Simulation summary

| Crystal | Space group | Method | Energy relative to the zinc blende structure [meV/atom] |
|---|---|---|---|
| rock-salt MgS | Fm-3m | RPA@r2SCAN | -45.34 |